DFT results

The (010) surface plane of monoclinic HfTiSe₄ in Pc, #7 (film thickness 19.4 Å) was studied in WC, where its calculated band gap equals 0.25 eV.